{"compound": "amorphous form of InGaZnO4", "system": "O atom (bonded to 2 In, 1 Ga and 1 Zn; 2.75 Å from the defect) at an O vacancy holding two H (charge +2; as one H on metal and a hydroxyl; the missing O was bonded to 3 In; nearest metals In at 2.0 Å, In at 2.1 Å, In at 2.3 Å, Zn at 3.1 Å and In at 3.2 Å)", "method": "LAK on r²SCAN geometries", "remark": "such values missed their lab check; a learned potential made the glass", "C_Q (e²qQ/h) of ¹⁷O [MHz]": -1.98}